First-principles data

W2Nb2S5Se3 (#1), Cl incorporated on the Se sublattice (site 1 of 3), 1 in 6
functional: PET-MAD-S 1.6 (machine-learned potential)
remark: doubtful: it includes the strain energy of another functional's geometry
substitution energy: 0.36 eV

RhNb (#123), Ag incorporated on the Rh sublattice, 1 in 16
functional: HSE03
density of states within about 0.4 eV of the Fermi level: 0.696 states/eV per atom

Ag2Sn2SiGeSe8 (C2)
functional: HSE12
volume: 29.8 Å³/atom

Ag2ZnCoTeO6 (C2)
functional: r2SCAN+rVV10
remark: doubtful: it includes the strain energy of another functional's geometry
energy of mixing from Ag2Zn2TeO6 and Ag2Co2TeO6 in the C2/m structure: -0.016 meV/atom